Q: What does B2GP-PLYP-D3(BJ)//ωB97X-D3(BJ) give for the reaction ScCl3(NH3)(g) + e⁻ → ScCl2(NH3)(g) + Cl⁻(g) (remark: not checked against measurements)?
A: The thermochemical threshold energy at 0 K is 1.87 eV.

Q: What does r2SCAN-D4//ωB97X-D3(BJ) give for the gas-phase dissociative ionization e⁻ + PH(OMe) → P(OMe)⁺ + H + 2 e⁻ (remark: not checked against measurements)?
A: The thermochemical threshold energy at 0 K is 11.11 eV.

Task: estimate the ωB97M-V//ωB97X-D3(BJ) result for the gas-phase dissociative ionization e⁻ + SnH2Me2 → SnH2Me + CH3⁺ + 2 e⁻ (remark: not checked against measurements).
Answer: thermochemical threshold energy at 0 K 12.69 eV

Q: What does PBE0-D3(BJ)//ωB97X-D3(BJ) give for the gas-phase dissociative ionization e⁻ + Ge(vinyl) → Ge⁺ + C2H3 + 2 e⁻ (remark: not checked against measurements)?
A: The thermochemical threshold energy at 0 K is 10.83 eV.

Q: What does ωB97M-V//ωB97X-D3(BJ) give for the gas-phase ion-pair formation e⁻ + RuCpCl(CO)2 → RuCp(CO)2⁺ + Cl⁻ + e⁻ (remark: not checked against measurements)?
A: The thermochemical threshold energy at 0 K is 6.57 eV.

Task: estimate the r2SCAN-D4//ωB97X-D3(BJ) result for the gas-phase dissociative ionization e⁻ + SiH3(OEt) → SiH3⁺ + OEt + 2 e⁻ (remark: not checked against measurements; a structure keeps a stray imaginary mode).
Answer: thermochemical threshold energy at 0 K 12.67 eV

Task: estimate the PBE0-D3(BJ)//ωB97X-D3(BJ) result for the gas-phase dissociative ionization e⁻ + Nb(O)Me2 → NbMe2⁺ + O + 2 e⁻ (remark: not checked against measurements).
Answer: thermochemical threshold energy at 0 K 14.20 eV

Task: estimate the r2SCAN-D4//ωB97X-D3(BJ) result for the gas-phase electron-impact dissociative ionization AsO2Cl + e⁻ → Cl⁺ + AsO2 + 2e⁻ (remark: not checked against measurements).
Answer: thermochemical threshold energy at 0 K 15.60 eV

Task: estimate the ωB97M-V//ωB97X-D3(BJ) result for the reaction CF3CH2CH3(g) + e⁻ → CH3CH2CF2(g) + F⁻(g) (parent molecule: 1,1,1-trifluoropropane) (remark: not checked against measurements).
Answer: thermochemical threshold energy at 0 K 2.15 eV

Task: estimate the B2GP-PLYP-D3(BJ)//ωB97X-D3(BJ) result for the gas-phase ion-pair formation e⁻ + Si(NMe2)2(OMe) → Si(NMe2)2⁺ + OCH3⁻ + e⁻ (remark: not checked against measurements).
Answer: thermochemical threshold energy at 0 K 8.81 eV

Q: What does ωB97M-V//ωB97X-D3(BJ) give for the gas-phase dissociative ionization e⁻ + HfCpF3 → HfF3 + Cp⁺ + 2 e⁻ (remark: not checked against measurements)?
A: The thermochemical threshold energy at 0 K is 12.75 eV.

Task: estimate the ωB97M-V//ωB97X-D3(BJ) result for Cr–F bond scission on electron attachment to gas-phase CrF giving Cr⁻ and neutral F (remark: not checked against measurements).
Answer: thermochemical threshold energy at 0 K 4.41 eV

Task: estimate the CCSD(T)//ωB97X-D3(BJ) result for the gas-phase dissociative electron attachment e⁻ + Me2SO2 → CH3SO2 + CH3⁻ (parent molecule: dimethyl sulfone) (remark: not checked against measurements).
Answer: thermochemical threshold energy at 0 K 2.97 eV

Q: What does ωB97M-V//ωB97X-D3(BJ) give for the reaction CH3CF3(g) + e⁻ → CH3CF2(g) + F⁻(g) (parent molecule: 1,1,1-trifluoroethane) (remark: not checked against measurements)?
A: The thermochemical threshold energy at 0 K is 2.14 eV.

Q: What does ωB97M-V//ωB97X-D3(BJ) give for the dissociative (e,2e) reaction of gas-phase Mg(OAc)2 leading to neutral Mg(OAc) and structurally rearranged OAc⁺ (remark: not checked against measurements)?
A: The thermochemical threshold energy at 0 K is 13.29 eV.

Task: estimate the CCSD(T)//ωB97X-D3(BJ) result for the gas-phase dissociative ionization e⁻ + SiCl2(OEt) → SiCl(OEt)⁺ + Cl + 2 e⁻ (remark: not checked against measurements).
Answer: thermochemical threshold energy at 0 K 11.65 eV